Computed values

- Ta (Im-3m, No. 229), kink in a ledge lying along [1-11] on the (110) surface plane, for the tantalum atom having 11 neighbors in a 3.41 Å radius, on the unreconstructed high-index (11 7 -2) face with one kink every 7.6 Å and 9.0 Å wide terraces: DFT (PBEsol) atomic shift from the bulk-truncated position perpendicular to the vicinal plane (positive toward the vacuum) 0.01 Å, average change from bulk in the lengths of bonds to neighboring atoms -0.1 %, mean energy of the filled d states (EF set to zero) -1.58 eV
- indium gallium oxide (amorphous, 1 In per 1 Ga), O atom (bonded to 3 In; 3.36 Å from the defect) at interstitial H (charge +1; as a hydroxyl; nearest metals Ga at 2.4 Å, Ga at 2.7 Å, In at 2.8 Å, In at 2.8 Å and In at 2.8 Å): r2SCAN meta-GGA (remark: not checked against measurements; a learned potential made the glass; without the cell's charged background, about 0.2 eV higher per unit of positive charge; with the core hole its sign may differ) initial-state oxygen 1s core-electron binding energy minus its mean value in the film without defects -0.13 eV, initial-state O 1s core-level binding energy shift relative to the same atom in the defect-free structure 0.32 eV
- elementary step SiHCl3* → SiHCl2* + Cl* on the F-precovered (5.1 per nm²) Si-terminated PtSi(011) surface, axes b < a < c, 1.58 nm² surface supercell: r2SCAN+rVV10//rev-vdW-DF2 (remark: the same calculation in rev-vdW-DF2 missed its lab check on clean surfaces' barriers; the clean surface's value is doubtful) ΔEa,app (covered − clean), with gas-phase reference states 1.30 eV
- clean GaAs(110) surface, neutral Be atom on Ga's site, surface cell area 1.35 nm²: r2SCAN+rVV10 mean Be–host bond length ⟨d⟩ at a site in the outermost atomic layer 2.22 Å, average bond length between Be in the second atomic layer and its host neighbors 2.30 Å, mean distance from Be in the third atomic layer to its bonded host neighbours 2.29 Å, mean Be–host nearest-neighbor distance in the fourth atomic layer 2.28 Å, d_avg of the Be–host bonds with Be in atomic layer 6 2.29 Å
- indium zinc oxide (amorphous, 1 In per 1 Zn), hydroxyl's O at interstitial H (charge +1): HSE06 ΔSCF on r2SCAN geometries (remark: a learned potential made the glass; without the cell's charged background, about 0.2 eV higher per unit of positive charge; some sites aren't minima in HSE06; some sites include a lasting rearrangement of the glass) average O 1s chemical shift for oxygen bonded to 3 Zn (4 sites, relative to the mean oxygen binding energy in the defect-free film) 1.39 eV
- clean (-111)-oriented monoclinic ZrO2 surface, Co atom (bonded to 7 C, and to Zr of the surface) of intact adsorbed CoCp(CO)2, adsorbed at a surface density of 0.75 × 10¹⁴ per cm²: PBEsol ΔSCF on r2SCAN+rVV10 geometries (remark: its lab check passed, but had no case like this; its calibration, in a metal, may not carry over; less sure, as electrons probably drifted into a level that the hole pulls down; less sure for a transition metal in a compound) Co 2p3/2 BE (vs. E_vac of the adsorbate-free surface, one-point calibration to experiment) 785.06 eV
- atomic I adsorbed on Ru(0001) precovered with 2.9 tmm per nm², 1.02 nm² cell, tmm: trimethylenemethane: RPBE//rev-vdW-DF2 (remark: the same calculation in rev-vdW-DF2 missed its lab check on clean surfaces) adsorption energy (negative values indicate binding) -1.94 eV, change in adsorption energy relative to the clean surface (positive = weaker binding) 1.04 eV
- hydroxylated α-cristobalite SiO2(101) with 4.9 single silanols per nm², reaction O-Ni(dmamp)* + H2O → O-Ni(OH)* + Hdmamp (co-reactant's ligand exchange; following O-H* + Ni(dmamp)2 → O-Ni(dmamp)* + Hdmamp; the grafted Ni is bonded to one O and one OH of the surface; dmamp = 1-dimethylamino-2-methyl-2-propoxo), surface cell area 1.63 nm²: r2SCAN+rVV10 (remark: the reference surface isn't in its lowest form; the reference surface relaxed to a lower form) interatomic distance of the newly created Ni-O bond in the reaction product 1.79 Å
- hydroxylated monoclinic HfO2(001), with 7.6 bridging OH per nm², reaction O-H* + O-Ti(OiPr)3* → (O)2Ti(OiPr)2* + iPrOH (later ligand exchange; following O-H* + Ti(OiPr)4 → O-Ti(OiPr)3* + iPrOH; the grafted Ti is bonded to two O and one OH of the surface), 1.06 nm² cell: r2SCAN+rVV10 change in outward dipole moment per cell from the pre-reaction to the post-reaction surface (any gaseous product removed) 0.07 e Å
- the aqueous cleavage of the Ge-Si bond of GeH(SiH3)2-SiH3 (a cluster model of SiGe) by acid hydrolysis with H3O⁺, 3 further explicit waters, etchant at 1 mol/L, direct path with no adduct: ωB97M-V/SMD//B3LYP-D4 (remark: this method missed its lab check; ωB97M-V's barriers for Ge and SiGe are far above those from measured etch rates) Gibbs free energy barrier at 25 °C (largest rise from the reactants or any preceding minimum) 208.5 kJ/mol, base-10 logarithm of the per-bond Eyring rate in s⁻¹ at 25 °C and an etchant concentration of 1 mol L⁻¹ -23.7, log10 of the bimolecular Eyring rate constant per bond (L mol⁻¹ s⁻¹, 25 °C, dilute limit) -23.7
- gaseous Sb(OMe)3, name: trimethoxoantimony: G0W0@ωB97X-D3(BJ)//ωB97X-D3(BJ) (remark: not checked against measurements) binding energy of occupied level 8, counted from the highest, with levels of like energy grouped 14.8 eV, binding energy of occupied level 9, counted from the highest, with levels of like energy grouped 15.0 eV, binding energy of occupied level 10, counted from the highest, with levels of like energy grouped 15.2 eV, binding energy of occupied level 11, counted from the highest, with levels of like energy grouped 15.4 eV, binding energy of occupied level 12, counted from the highest, with levels of like energy grouped 15.8 eV, binding energy of occupied level 13, counted from the highest, with levels of like energy grouped 16.0 eV
- a single Mo adatom on Al(111) with Ti in a quarter of its top layer: transition-state theory on PBEsol with r2SCAN+rVV10's prefactor (remark: not checked against measurements; the added element's arrangement is assumed) jump rate per path along the easiest diffusion direction at 25 °C 7.3e-05 s⁻¹, jump rate per path along the easiest diffusion direction at 100 °C 0.17 s⁻¹, jump rate per path along the easiest diffusion direction at 250 °C 1100 s⁻¹, jump rate per path along the easiest diffusion direction at 400 °C 150000 s⁻¹
- interstitial O near the SiO2/Si0.75Ge0.25(001) interface, with Si0.75Ge0.25 strained to match Si, 1.8 Å deep in Si0.75Ge0.25 from interface 1, bonded to 2 Si in the 0 charge state and to 2 Si in the -2 state: HSE06 hybrid DFT (remark: one site in one model; its rebonding leaves an atom further out short of a bond; its depth differs with its charge; this method missed its lab check) isotropic Si-29 hyperfine coupling constant of the atom with the largest spin density, charge state -1 -434.4 MHz
- Al3Ti (I4/mmm, No. 139), D0₂₂, uniaxial tension along [001], other stresses relaxed: r2SCAN meta-GGA (remark: past the first instability in r2SCAN) d_min(Ti–Al) at peak stress (neighbor pairs of the unstrained lattice) 2.66 Å, maximum Ti–Al bond length at peak stress (bonds as defined in the unstrained crystal) 3.31 Å, minimum Al–Al distance at maximum stress among atoms that are neighbors in the unstrained crystal 2.66 Å, maximum Al-Al distance at maximum stress among pairs that are neighbors at zero strain 3.31 Å
- the gas-phase oxidative addition NiCl2 + CH4 → NiH(CH3)Cl2: CCSD(T)//ωB97X-D3(BJ) (remark: the same calculation in ωB97M-V missed its lab check on activation energies; its basis overbinds saddles with such heavy atoms, so the barrier is probably too low) transition-state enthalpy relative to the separated reactants at 298 K for the triplet pathway 248.3 kJ/mol
- B2Hf (P6/mmm, No. 191), Si(Hf), element-rich limits at μi = μi(pure element) or where a vacancy formation energy reaches zero, other compounds neglected: r2SCAN meta-GGA (remark: not checked against measurements; may not be converged with the cell's size) solution energy of Si under Hf-rich conditions, relative to bulk Si 6.59 eV, solution energy of Si under B-rich conditions, relative to bulk Si 3.38 eV
- F-terminated diamond(100)-(2×1) with one F per dimer atom, etch step (*C)2(*CF)CF + F(g) → (*C)2CF2 + *CF• (F• breaking the C-C dimer bond), surface unit cell of 1.01 nm²: HSE06-D3(BJ)//r2SCAN+rVV10 (remark: this method missed its lab check on barriers; semilocal DFT tends to lower or remove radicals' barriers) forward activation barrier starting from the adsorbed reactant 2.82 eV, ETS relative to the separated reactants 2.80 eV, barrier height for the reverse reaction 1.30 eV
- a single Au adatom on V(110): transition-state theory on RPBE with PBEsol's prefactor (remark: the same calculation in r2SCAN+rVV10 missed its lab check on barriers; the slab's magnetism may be an artefact) jump rate per path along the easiest diffusion direction at 25 °C 4e+07 s⁻¹, jump rate per path along the easiest diffusion direction at 100 °C 3e+08 s⁻¹, jump rate per path along the easiest diffusion direction at 250 °C 3.1e+09 s⁻¹, jump rate per path along the easiest diffusion direction at 400 °C 1.1e+10 s⁻¹
- oxidation of the Si–Ge bond in Si(GeH3)2(OH)-GeH3 (a cluster model of SiGe) by aqueous H2O2 in the presence of HF, stepwise oxidation mechanism, with 3 additional explicit waters, etchant as a preformed complex at 1 M: ωB97M-V/C-PCM//B3LYP-D4 (remark: this method missed its lab check; a structure keeps a stray imaginary mode; ωB97M-V's barriers for Ge and SiGe are far above those from measured etch rates) Gibbs free energy barrier at 25 °C (largest rise from the reactants or any preceding minimum) 99.8 kJ/mol, log10 of the Eyring rate constant per bond (s⁻¹) at 25 °C and 1 M preassociated etchant -4.7
- Ir-atom interstitial in amorphous SiCN:H film material with hydrogen concentration of 21 at.%, charge state -1, averaged over the lowest-energy site in each cell: r2SCAN meta-GGA (remark: this method missed its lab check; the glass is a bond-switching model; the guest binds to a flaw of the glass in some cells) distance between Ir and the closest atom 1.85 Å
- a rearranged form of amorphous Si3N4 with F and NH, after adsorbing 3.4 HF per nm², 1.16 nm² cell: r2SCAN+rVV10 (remark: a rebuilt layer, which a real surface needn't reach; one patch of a glass that a learned potential made) nbb,broken per simulation cell 9
- Pd2Si (P-62m), free-standing 1.25 nm thick (0001) film, 7 atomic layers, both faces Pd/Si-terminated and cut 1.75 Å above the next Pd/Si layer, 300 K, current along [1-100]: PBEsol + non-self-consistent spin-orbit coupling on rescaled r2SCAN geometries (remark: not checked against measurements) ballistic Landauer conductance per width 4.08 G₀/nm, ballistic electrical conductance divided by cross-section area 0.256 ×10¹⁵ S/m², ratio of ballistic conductance per cross-sectional area to that of the bulk 0.746, conductivity relative to bulk at the same constant relaxation time 0.864
- clean Si0.5Ge0.5(100)-p(2×2) with buckled dimers, C atom (in C8H13Pt; bonded to 3 C) of reacted Pt(MeCp)Me3 (split into C8H13Pt (on Ge and Si) and CH3 (on Si)), adsorbed at a surface density of 0.82 × 10¹⁴ per cm²: PBEsol ΔSCF on r2SCAN+rVV10 geometries (remark: its lab check passed, but had no case like this; one random arrangement of the alloy; other products may be lower; less sure, as electrons probably drifted into a level that the hole pulls down) C 1s BE (vs. E_vac of the adsorbate-free surface, one-point calibration to experiment) 289.59 eV
- wurtzite GaN (P63mc, No. 186), Mn(Ga)-N(i) associate, charge +1, spin 2, about Cs symmetry, nucleus: Ga with 4 N at 1.93 to 1.96 Å, 3.22 Å from the atom with the most spin, mean of 2 alike: PBEsol on HSE06 geometries (remark: a state with opposed spins is lower; not HSE06's ground state) CQ(⁶⁹Ga) -6.27 MHz, spin density integrated over the atom's Voronoi cell 0.013 electrons